DFT results

r2SCAN predicts that monoclinic NiPd₃Pt₄Sn₄ (Cm, #8) has a density of 13.15 g/cm³, a mean distance to the nearest neighbour of 2.644 Å, a lattice constant a of 8.124 Å, a lattice constant b of 7.796 Å, a lattice constant c of 7.186 Å and a β of the conventional cell of 115.0 °.